First-principles data

rev-vdW-DF2//r²SCAN+rVV10 predicts that tetrakis(ethylmethylamido)hafnium adsorbed on a full inhibitor layer of (dimethylamino)trimethylsilane (bound by SiMe3(NMe2) → SiC5H14N* + ½ H2; 2.0 per nm²), less one molecule per cell, on clean (110) surface of tungsten (1.48 nm² cell) (remark: not checked against measurements) has a molecular adsorption energy (negative if bound) of -1.65 eV.
rev-vdW-DF2 gives CH3C(CH)O on Cu(111) (remark: this method missed its lab check) a formation energy (against CH4(g), H2O(g) and H2(g)) of 3.50 eV.
r²SCAN+rVV10//rev-vdW-DF2 predicts that CHOH adsorbed on O-precovered Ru(0001) with 3.9 O atoms per nm² (1.02 nm² cell) (remark: the same calculation in rev-vdW-DF2 missed its lab check on clean surfaces) has a formation energy (against CH4(g), H2O(g) and H2(g)) of 1.18 eV.
transition-state theory on r²SCAN+rVV10 (no better than guessing on published processes) predicts that the initial uptake of tricarbonyl(2,3-dimethylbutadiene)ruthenium after the inhibitor aniline (100 Pa; a layer with a one-molecule gap in each cell wherever it stays) on bare Ru(0001) versus methylated amorphous SiO2 (a model of SiOCH), with 2.8 Si-CH3 and 1.4 OH per nm² (precursor at 10 Pa) (remark: this method missed its lab check on sticking probabilities; first steps on ideal surfaces, not a film's selectivity; one patch of a glass that a learned potential made; the limits are for a further step that takes 1 s or no time; the slab may have a lower form; this approach missed its lab check on selectivity; uptake on Ru(0001) may be too high; uptake on SiOCH is rough) has a lower limit of log10 of the uptake rate on Ru(0001) over that on SiOCH (250 °C) of 12.0, a lower limit of log10 of the uptake rate on Ru(0001) over that on SiOCH (350 °C) of 11.1, a upper limit of log10 of the uptake rate on Ru(0001) over that on SiOCH (250 °C) of 13.6 and a upper limit of log10 of the uptake rate on Ru(0001) over that on SiOCH (350 °C) of 13.7.